| compound | space group | theory | lattice thermal conductivity along a at 300 K by the Boltzmann equation in r2SCAN [W/(m K)] | lattice thermal conductivity along b at 300 K by the Boltzmann equation in r2SCAN [W/(m K)] | lattice thermal conductivity along c at 300 K by the Boltzmann equation in r2SCAN [W/(m K)] | free path beyond which half of the heat is carried at 300 K by the Boltzmann equation in r2SCAN [nm] | mean lattice thermal conductivity with one isotope of each element at 300 K by the Boltzmann equation in r2SCAN [W/(m K)] | share of the heat-carrying phonons' scattering that is by four-phonon collisions at 300 K by the Boltzmann equation in r2SCAN [%] |
|---|---|---|---|---|---|---|---|---|
| ordered Hg$_{0.5}$Zn$_{0.5}$Te | P$\bar{4}$m2 | r2SCAN+rVV10 | 1.68 | 1.68 | 1.05 | 12.8 | 1.48 | 31.8 |
| LuLiTeS | P3m1 | r2SCAN+rVV10 | 12.44 | 12.44 | 4.09 | 65.2 | 9.82 | 14.8 |